| Compound | Symmetry | Functional | Result |
|---|---|---|---|
| γ-MgH2 | - | GW (G0W0@r²SCAN) | calculated electronic band gap 6.2 eV |
| RhZr | Cmcm | DFT (PBEsol) | ratio of the largest to the smallest principal resistivity 3.89; minimum eigenvalue of the electron-phonon resistivity tensor ρe-ph at 300 K 13.82 μΩ-cm; line resistivity at 8 nm linewidth and 300 K (square cross-section) 21.6 μΩ-cm; Drude transport lifetime τtr at T = 300 K 15.8 fs; PBEsol plasma energy 3.87 eV; Ziman resistivity ρe-ph at T = 77 K 3.87 μΩ-cm |